RPBE//rev-vdW-DF2 run on adlayer of Cp on Mo/N-terminated β-Mo2N(001), supercell area of 1.08 nm² (remark: not checked against measurements; a forced packing, past saturation; the program warned about an electronic state) finished: mean formation energy per adsorbate (5.6 per nm², against CH4(g) and H2(g)) = 7.47 eV
r²SCAN+rVV10//rev-vdW-DF2 run on an adlayer of CN on Si-terminated tetragonal WSi2(112), 1.24 nm² cell (remark: not checked against measurements; the surface itself rearranges; may be far too high, as forms that rebuild the surface were set aside) finished: mean formation energy per adsorbate (11.3 per nm², against CH4(g), NH3(g) and H2(g)) = 3.05 eV, mean formation energy per adsorbate (12.9 per nm², against CH4(g), NH3(g) and H2(g)) = 3.06 eV
rev-vdW-DF2 run on CH3C-covered Al-terminated Al3Ti(110), supercell area of 1.4 nm² (remark: not checked against measurements; the surface itself rearranges) finished: mean formation energy per adsorbate (5.7 per nm², against CH4(g) and H2(g)) = 2.09 eV, mean formation energy per adsorbate (7.1 per nm², against CH4(g) and H2(g)) = 2.17 eV
rev-vdW-DF2 run on an adlayer of CN on Si-terminated TaSi2(10-12), 1.53 nm² cell (remark: not checked against measurements) finished: mean formation energy per adsorbate (0.7 per nm², against CH4(g), NH3(g) and H2(g)) = 1.88 eV, mean formation energy per adsorbate (2.6 per nm², against CH4(g), NH3(g) and H2(g)) = 1.87 eV, mean formation energy per adsorbate (3.9 per nm², against CH4(g), NH3(g) and H2(g)) = 1.94 eV, mean formation energy per adsorbate (6.5 per nm², against CH4(g), NH3(g) and H2(g)) = 2.24 eV
r²SCAN+rVV10//rev-vdW-DF2 run on N(CH3)2 on TiN(100) with mixed N/Ti termination, supercell area of 1.07 nm² (remark: not checked against measurements; a forced packing, past saturation) finished: mean formation energy per adsorbate (6.5 per nm², against CH4(g), NH3(g) and H2(g)) = 1.99 eV
optB88-vdW//rev-vdW-DF2 run on F adlayer on the W(110) surface, supercell area of 1.14 nm² finished: mean formation energy per adsorbate (16.7 per nm², against F2(g)) = -3.78 eV, mean formation energy per adsorbate (17.6 per nm², against F2(g)) = -3.74 eV, mean formation energy per adsorbate (19.3 per nm², against F2(g)) = -3.50 eV
RPBE//rev-vdW-DF2 run on an adlayer of CHC on Hf/N-terminated HfN(100), 1.03 nm² cell (remark: not checked against measurements; the program warned about an electronic state) finished: mean formation energy per adsorbate (1.0 per nm², against CH4(g) and H2(g)) = 3.54 eV, mean formation energy per adsorbate (7.8 per nm², against CH4(g) and H2(g)) = 3.88 eV
RPBE//rev-vdW-DF2 run on H adlayer on the Ir(211) surface, supercell area of 1.09 nm² finished: mean formation energy per adsorbate (0.9 per nm², against H2(g)) = -0.65 eV, mean formation energy per adsorbate (5.5 per nm², against H2(g)) = -0.68 eV, mean formation energy per adsorbate (9.1 per nm², against H2(g)) = -0.53 eV, mean formation energy per adsorbate (11.0 per nm², against H2(g)) = -0.49 eV, mean formation energy per adsorbate (12.8 per nm², against H2(g)) = -0.44 eV, mean formation energy per adsorbate (14.6 per nm², against H2(g)) = -0.40 eV
RPBE//rev-vdW-DF2 run on atomic F adlayer on the Ni/Si-terminated NiSi(010) surface (b < a < c), supercell area of 1.16 nm² (remark: not checked against measurements; the surface itself rearranges) finished: mean formation energy per adsorbate (10.4 per nm², against F2(g)) = -3.56 eV
optB88-vdW//rev-vdW-DF2 run on an adlayer of CH on Al-terminated θ-CuAl2(001), 1.46 nm² cell (remark: not checked against measurements; the surface itself rearranges) finished: mean formation energy per adsorbate (2.7 per nm², against CH4(g) and H2(g)) = 0.52 eV, mean formation energy per adsorbate (5.5 per nm², against CH4(g) and H2(g)) = 0.49 eV, mean formation energy per adsorbate (6.2 per nm², against CH4(g) and H2(g)) = 0.60 eV, mean formation energy per adsorbate (6.8 per nm², against CH4(g) and H2(g)) = 0.67 eV, mean formation energy per adsorbate (8.2 per nm², against CH4(g) and H2(g)) = 0.80 eV, mean formation energy per adsorbate (8.9 per nm², against CH4(g) and H2(g)) = 0.87 eV
optB88-vdW//rev-vdW-DF2 run on CN-covered Al-terminated Al3Ta(110), supercell area of 1.4 nm² (remark: not checked against measurements) finished: mean formation energy per adsorbate (0.7 per nm², against CH4(g), NH3(g) and H2(g)) = 2.16 eV
r²SCAN+rVV10//rev-vdW-DF2 run on Ni adatom layer on NiAl(110) terminated by both Al and Ni atoms, supercell area of 0.94 nm² (remark: not checked against measurements; may include the slab's own magnetism; the program warned about an electronic state) finished: mean formation energy per adsorbate (22.4 per nm², against Ni(s)) = 0.34 eV
r²SCAN+rVV10//rev-vdW-DF2 run on layer of adsorbed NH2 on N-terminated ε-TaN(10-11), supercell area of 1.12 nm² (remark: not checked against measurements; at best metastable in rev-vdW-DF2; a forced packing, past saturation) finished: mean formation energy per adsorbate (14.3 per nm², against NH3(g) and H2(g)) = -0.38 eV
optB88-vdW//rev-vdW-DF2 run on CH3C adlayer on the Co(0001) surface, supercell area of 0.85 nm² (remark: not checked against measurements) finished: mean formation energy per adsorbate (9.4 per nm², against CH4(g) and H2(g)) = 1.52 eV, mean formation energy per adsorbate (10.6 per nm², against CH4(g) and H2(g)) = 1.74 eV
RPBE//rev-vdW-DF2 run on an adlayer of CH3CH(CH2)CH3 on Al/Rh-terminated RhAl(110), 1.01 nm² cell (remark: not checked against measurements; the surface itself rearranges; at best metastable in rev-vdW-DF2; a forced packing, past saturation) finished: mean formation energy per adsorbate (7.9 per nm², against CH4(g) and H2(g)) = 7.00 eV
optB88-vdW//rev-vdW-DF2 run on OH adlayer on the Mo/Si-terminated (110) surface of tetragonal MoSi2, supercell area of 1.25 nm² (remark: not checked against measurements; at best metastable in rev-vdW-DF2) finished: mean formation energy per adsorbate (8.0 per nm², against H2O(g) and H2(g)) = -0.79 eV, mean formation energy per adsorbate (11.2 per nm², against H2O(g) and H2(g)) = -0.77 eV, mean formation energy per adsorbate (12.8 per nm², against H2O(g) and H2(g)) = -0.73 eV, mean formation energy per adsorbate (13.6 per nm², against H2O(g) and H2(g)) = -0.66 eV, mean formation energy per adsorbate (16.8 per nm², against H2O(g) and H2(g)) = -0.39 eV
rev-vdW-DF2 run on an adlayer of SiH on Si-terminated HfSi(210) (axes b < c < a), 1.07 nm² cell (remark: not checked against measurements) finished: mean formation energy per adsorbate (14.0 per nm², against SiH4(g) and H2(g)) = -0.26 eV, mean formation energy per adsorbate (15.0 per nm², against SiH4(g) and H2(g)) = -0.19 eV
RPBE//rev-vdW-DF2 run on Br adlayer on the Mo(110) surface, supercell area of 1.12 nm² finished: mean formation energy per adsorbate (8.0 per nm², against Br2(g)) = -1.93 eV, mean formation energy per adsorbate (8.9 per nm², against Br2(g)) = -1.75 eV, mean formation energy per adsorbate (10.7 per nm², against Br2(g)) = -1.40 eV
RPBE//rev-vdW-DF2 run on atomic carbon adsorbed as a layer on Si/Ti-terminated Ti5Si3(0001), supercell area of 1.44 nm² (remark: not checked against measurements; the program warned about an electronic state) finished: mean formation energy per adsorbate (0.7 per nm², against CH4(g) and H2(g)) = -0.78 eV
r²SCAN+rVV10//rev-vdW-DF2 run on γ-TiAl(110) (Al termination) with a C2H5 adlayer, supercell area of 1.37 nm² (remark: not checked against measurements; the surface itself rearranges; at best metastable in rev-vdW-DF2; may be far too high, as forms that rebuild the surface were set aside; the slab's lower magnetic state isn't used) finished: mean formation energy per adsorbate (9.5 per nm², against CH4(g) and H2(g)) = 1.95 eV
RPBE//rev-vdW-DF2 run on B adlayer on the Cu(111) surface, supercell area of 0.9 nm² (remark: lies above a mixture of thinner and denser layers in rev-vdW-DF2) finished: mean formation energy per adsorbate (17.7 per nm², against BH3(g) and H2(g)) = -0.50 eV, mean formation energy per adsorbate (22.2 per nm², against BH3(g) and H2(g)) = -0.53 eV
RPBE//rev-vdW-DF2 run on Al(CH3) on CoAl(110) with mixed Al/Co termination, supercell area of 0.91 nm² (remark: not checked against measurements) finished: mean formation energy per adsorbate (8.8 per nm², against Al(s), CH4(g) and H2(g)) = -0.22 eV
optB88-vdW//rev-vdW-DF2 run on an adlayer of SiCl on Rh(111), 1.01 nm² cell (remark: at best metastable in rev-vdW-DF2; may be far too high, as forms that rebuild the surface were set aside) finished: mean formation energy per adsorbate (10.9 per nm², against SiH4(g), HCl(g) and H2(g)) = -2.06 eV
optB88-vdW//rev-vdW-DF2 run on H-covered RuAl(100) surface with Al termination (atomic H adlayer), supercell area of 1.07 nm² (remark: not checked against measurements) finished: mean formation energy per adsorbate (0.9 per nm², against H2(g)) = -0.25 eV, mean formation energy per adsorbate (13.0 per nm², against H2(g)) = -0.20 eV, mean formation energy per adsorbate (16.7 per nm², against H2(g)) = -0.21 eV, mean formation energy per adsorbate (20.5 per nm², against H2(g)) = -0.21 eV, mean formation energy per adsorbate (22.3 per nm², against H2(g)) = -0.21 eV, mean formation energy per adsorbate (23.3 per nm², against H2(g)) = -0.18 eV
RPBE//rev-vdW-DF2 run on adlayer of OH on Si-terminated IrSi(011) (axes b < a < c), supercell area of 1.57 nm² (remark: not checked against measurements; the surface itself rearranges; at best metastable in rev-vdW-DF2; may be far too high, as forms that rebuild the surface were set aside; the thin slab's top layer has slid) finished: mean formation energy per adsorbate (15.9 per nm², against H2O(g) and H2(g)) = 0.03 eV
optB88-vdW//rev-vdW-DF2 run on an adlayer of atomic Br on Al/Sc-terminated Al3Sc(111), 1.16 nm² cell (remark: not checked against measurements) finished: mean formation energy per adsorbate (6.9 per nm², against Br2(g)) = -2.17 eV, mean formation energy per adsorbate (7.7 per nm², against Br2(g)) = -2.10 eV, mean formation energy per adsorbate (10.3 per nm², against Br2(g)) = -1.82 eV
RPBE//rev-vdW-DF2 run on C adatom layer on the Si/Ti-terminated TiSi2(131) slab (Strukturbericht C54, bulk lattice parameters a < b < c), supercell area of 1.11 nm² (remark: not checked against measurements; the surface itself rearranges; at best metastable in rev-vdW-DF2; may be far too high, as forms that rebuild the surface were set aside) finished: mean formation energy per adsorbate (10.9 per nm², against CH4(g) and H2(g)) = 2.34 eV
r²SCAN+rVV10//rev-vdW-DF2 run on CHC(ads) layer on ZrSi2(021) (Si-term., c < a < b), supercell area of 0.92 nm² (remark: not checked against measurements; the surface itself rearranges) finished: mean formation energy per adsorbate (9.8 per nm², against CH4(g) and H2(g)) = 3.49 eV, mean formation energy per adsorbate (12.0 per nm², against CH4(g) and H2(g)) = 3.81 eV
optB88-vdW//rev-vdW-DF2 run on SiF-covered Si-terminated NiSi2(111), supercell area of 1.15 nm² (remark: not checked against measurements) finished: mean formation energy per adsorbate (0.9 per nm², against HF(g), SiH4(g) and H2(g)) = -1.04 eV, mean formation energy per adsorbate (5.2 per nm², against HF(g), SiH4(g) and H2(g)) = -1.54 eV, mean formation energy per adsorbate (7.8 per nm², against HF(g), SiH4(g) and H2(g)) = -1.29 eV, mean formation energy per adsorbate (10.4 per nm², against HF(g), SiH4(g) and H2(g)) = -1.21 eV, mean formation energy per adsorbate (12.2 per nm², against HF(g), SiH4(g) and H2(g)) = -1.06 eV
r²SCAN+rVV10//rev-vdW-DF2 run on an adlayer of SiH on Ru(10-11), 0.93 nm² cell finished: mean formation energy per adsorbate (15.1 per nm², against SiH4(g) and H2(g)) = -1.69 eV
r²SCAN+rVV10//rev-vdW-DF2 run on adlayer of CH2CHCH2 on Si-terminated PtSi(011) (axes b < a < c), supercell area of 1.58 nm² (remark: not checked against measurements) finished: mean formation energy per adsorbate (6.3 per nm², against CH4(g) and H2(g)) = 2.75 eV
optB88-vdW//rev-vdW-DF2 run on CH3O-covered Si-terminated MnP-type RhSi(011) (cell setting b < a < c), supercell area of 1.58 nm² (remark: not checked against measurements; the surface itself rearranges) finished: mean formation energy per adsorbate (6.3 per nm², against CH4(g), H2O(g) and H2(g)) = -0.15 eV, mean formation energy per adsorbate (7.6 per nm², against CH4(g), H2O(g) and H2(g)) = 0.00 eV, mean formation energy per adsorbate (8.8 per nm², against CH4(g), H2O(g) and H2(g)) = 0.14 eV, mean formation energy per adsorbate (10.1 per nm², against CH4(g), H2O(g) and H2(g)) = 0.31 eV